Calculations on the reaction MoOCl4 → MoCl4* + O* on clean (110)-oriented NiAl surface (surface cell area 0.92 nm²) with optB88-vdW//r2SCAN+rVV10 (remark: not checked against measurements) yield a reaction energy (from the separated reactants to the adsorbed products) of -3.16 eV.
With r2SCAN+rVV10, we obtain for the reaction O-H* + Ru(PhEt)(Et-chd) → O-Ru(Et-chd)(PhEt·H)* (Ru(PhEt)(Et-chd) = (1-ethyl-1,4-cyclohexadiene)(ethylbenzene)ruthenium) on a-InGaZnO4 (6.9 OH/nm²) (surface cell area 1.16 nm²) (remark: not checked against measurements; one patch of a glass that a learned potential made; the slab has a lower form) a reaction energy (from the separated reactants to the adsorbed products) of -0.60 eV.
Calculations on the reaction Co(C5H5)* + H2 → CoH* + CpH on amorphous HfO2 with 6.7 OH per nm², carrying the product of O-H* + CoCp2 → O-Co(C5H5)* + CpH (1.19 nm² cell) with HSE06-D3(BJ)//r2SCAN+rVV10 (remark: not checked against measurements; one patch of a glass that a learned potential made; the precursor's own reaction is doubtful; the reference surface relaxed to a lower form) yield a reaction energy (from the separated reactants to the adsorbed products) of 0.79 eV, a reaction energy (from the separated reactants to the separated products) of 1.46 eV and a desorption energy of the gaseous product of 0.67 eV.
With rev-vdW-DF2//r2SCAN+rVV10, we obtain for the reaction O-H* + Ta(NtBu)(NMe2)3 → O-Ta(NHtBu)(NMe2)3* (Ta(NtBu)(NMe2)3 = (tert-butylimido)tris(dimethylamido)tantalum) at a full inhibitor layer of (dimethylamino)trimethylsilane (bound by SiMe3(NMe2) + H* → SiC3H9* + C2H7N; 2.8 per nm²), less one molecule per cell, on a-SiO2 (4.1 OH/nm²) (surface cell area 1.45 nm²) (remark: not checked against measurements; one patch of a glass that a learned potential made; the slab has a lower form) a reaction energy (from the separated reactants to the adsorbed products) of -0.97 eV.